Simulation summary

formula, system, method, remark, net Pt growth per cycle at 100 °C [atoms/nm²], net Si growth per cycle at 100 °C [atoms/nm²], net Pt growth per cycle at 200 °C [atoms/nm²], net Si growth per cycle at 200 °C [atoms/nm²]
"AB-type thermal ALD of PtSi (A = PtF6, B = SiH4) on Si-terminated PtSi(011) (cell axes b < a < c)", "doses: 10 Pa for 2 s then 100 Pa for 10 s, with 5 s purges", a mean-field microkinetic model on RPBE//rev-vdW-DF2 (worse than guessing on published processes), "this model missed its lab check; some by-products' volatility is assumed; saturation is unsure, as dense layers rebuild the surface; no growth of PtSi; that may be false, as this functional puts deposition too far uphill", 0.00, 0.00, 0.00, 0.00